Calculated properties

Compound; Symmetry; System; Method; Frequency at 50% cumulative lattice thermal conductivity for 100 nm grains [cm^-1]; Frequency at 90% cumulative lattice thermal conductivity for 100 nm grains [cm^-1]
N₄SiSnZn₂; No. 82; T = 600 K; r2SCAN; 93; 148
KS₂Y; No. 166; T = 600 K; r²SCAN+rVV10; 84; 164
AsHgInSe; No. 160; T = 300 K; r²SCAN+rVV10; 48; 115
Er₂O₇Ru₂; No. 227; T = 300 K; r2SCAN; 61; 261
Na2CoGeO4; Pmn21; at 300 K; r²SCAN+U; 79; 184
AsBePSi; No. 9; T = 600 K; r2SCAN; 108; 203
AlNdO₃; No. 167; T = 300 K; r2SCAN; 233; 507
CsNdS₂; No. 194; T = 600 K; r²SCAN+rVV10; 55; 116
ClO₈Pr₃Si₂; No. 15; T = 600 K; r2SCAN; 70; 554
Mg3Ta2O8; Cmce; at 600 K; r2SCAN; 66; 246
CaCoF₇Sr; No. 62; T = 300 K; r²SCAN+U; 79; 334
CrPSSe₃; No. 12; T = 300 K; r²SCAN+rVV10; 46; 106
K₃O₈SnTl₃; No. 166; T = 300 K; r2SCAN; 58; 165
CaGa₂P₂; No. 194; T = 600 K; r2SCAN; 92; 189
Dy3NiGaS7; P63; at 300 K; r2SCAN; 43; 108
X1-Nd₂O₅Si; -; T = 600 K; r2SCAN; 61; 265